Calculated properties

## IrCo2Al2Ga (space group I4/mmm)
DFT-LDA results
remark: doubtful: it includes the strain energy of another functional's geometry
energy of mixing from IrCo2Al3 and IrCo2Ga3 in the P4/mmm structure: 10.81 meV/atom